Simulation summary

When Zn substituting for In in HfTi2In (P4/mmm) (1 in 8) is calculated with r2SCAN+rVV10, the density of states within about 0.4 eV of the Fermi level is 1.068 states/eV per atom.
When a neutral zinc vacancy (next to 12 Zn) in monoclinic AlZn7 (C2/m, monoclinic) (32-atom cell) is calculated with optB88-vdW, the density of states within about 0.4 eV of the Fermi level is 0.324 states/eV per atom.